r2SCAN run on RbPuSbO6 (Imma) finished: effective electron mass in the b direction = 1.8 m₀, conduction-band effective mass along a = 1.8 m₀, electron effective mass along [001] = 2.1 m₀
r2SCAN run on Ca3MgO4 (Cmmm) finished: effective electron mass in the b direction = 0.53 m₀, electron effective mass along [001] = 0.73 m₀, conduction-band effective mass along a = 0.80 m₀
r2SCAN+rVV10 run on AgLaSe₂ (Cc) finished: conduction-band effective mass at 9° from the normal to the (001) plane = 0.28 m₀, electron effective mass along a direction 9° from [100] = 0.49 m₀, effective electron mass in the b direction = 0.60 m₀
r2SCAN+U run on La₂Mo₂O₇ (I4₁/a) finished: effective mass of electrons in the (001) plane = 1.6 m₀, electron effective mass along [001] = 2.8 m₀
r2SCAN run on GdLu₇O₁₂ (I2₁2₁2₁) finished: conduction-band effective mass along a = 0.48 m₀, electron effective mass along [001] = 0.49 m₀, effective electron mass in the b direction = 0.50 m₀
r2SCAN+rVV10 run on monoclinic MnS₄Sb₂ finished: effective electron mass in the b direction = 0.22 m₀, conduction-band effective mass at 23° from the normal to the (001) plane = 1.2 m₀, electron effective mass along a direction 23° from [100] = 1.6 m₀
r2SCAN run on AlS (Pnnm) finished: electron effective mass along [001] = 0.70 m₀, conduction-band effective mass along a = 1.8 m₀, effective electron mass in the b direction = 4.0 m₀
r2SCAN run on C₃N₆Pu₂ (C2/m) finished: electron effective mass along [001] = 1.5 m₀, effective electron mass in the b direction = 15 m₀
r2SCAN run on La₂N₆NpPu (P2₁/c) finished: conduction-band effective mass at 12° from the normal to the (001) plane = 3.2 m₀, electron effective mass along a direction 12° from [100] = 11 m₀, effective electron mass in the b direction = 16 m₀
r2SCAN+rVV10 run on Rb3Al2Bi3 (Cmcm) finished: electron effective mass along [001] = 0.26 m₀, conduction-band effective mass along a = 0.81 m₀, effective electron mass in the b direction = 6.5 m₀
r2SCAN run on Cl₂F₄SeTl₂ (I4/mmm) finished: effective mass of electrons in the (001) plane = 19 m₀, electron effective mass along [001] = 0.33 m₀
r2SCAN+rVV10 run on In₂P₆Sr₅ (Pbam) finished: electron effective mass along [001] = 0.24 m₀, effective electron mass in the b direction = 0.35 m₀, conduction-band effective mass along a = 1.6 m₀
r2SCAN run on BeBiF₆K (P2₁/m) finished: effective electron mass in the b direction = 0.91 m₀, electron effective mass along a direction 5° from [100] = 2.9 m₀, conduction-band effective mass at 5° from the normal to the (001) plane = 9.2 m₀
r2SCAN+rVV10 run on C₈H₇FO₃ (C2) finished: conduction-band effective mass along a = 0.70 m₀, effective electron mass in the b direction = 1.0 m₀
r2SCAN+U run on MgFe2(PO4)2 (C2/c) finished: effective electron mass in the b direction = 4.2 m₀, electron effective mass along a direction 2° from [100] = 11 m₀, conduction-band effective mass at 2° from the normal to the (001) plane = 29 m₀
r2SCAN run on BiIrS (Pca2₁) finished: effective electron mass in the b direction = 0.71 m₀, electron effective mass along [001] = 0.92 m₀, conduction-band effective mass along a = 1.1 m₀
r2SCAN run on Na2Ho2B2TeO10 (P21/c) finished: conduction-band effective mass at 3° from the normal to the (001) plane = 0.58 m₀, effective electron mass in the b direction = 0.68 m₀, electron effective mass along a direction 3° from [100] = 0.95 m₀
r2SCAN+rVV10 run on Bi₂Cl₇Se₂ (P4/n) finished: effective mass of electrons in the (001) plane = 12 m₀, electron effective mass along [001] = 41 m₀
r2SCAN run on RaEuZr2O6 (P4/mmm) finished: effective mass of electrons in the (001) plane = 0.44 m₀, electron effective mass along [001] = 0.95 m₀
r2SCAN+rVV10 run on HoRb₂Se₄Sm (P2/m) finished: effective electron mass in the b direction = 0.46 m₀, conduction-band effective mass along a = 0.51 m₀, conduction-band effective mass normal to the (001) plane = 0.72 m₀
r2SCAN run on BLi₃O₇SiSn (P2₁/m) finished: effective electron mass in the b direction = 0.48 m₀, conduction-band effective mass at 7° from [101̄] = 0.62 m₀, electron mass in a direction 23° away from the perpendicular to the b–c plane = 0.66 m₀
r2SCAN run on HgK₂Np₃O₁₂ (C2/m) finished: effective electron mass in the b direction = 22 m₀
r2SCAN+U+rVV10 run on Br₇ITi₃ (P1) finished: conduction-band effective mass at 3° from [011] = 12 m₀
r2SCAN+rVV10 run on Br₆CsPuSc (C2) finished: conduction-band effective mass along a = 7.8 m₀, effective electron mass in the b direction = 9.9 m₀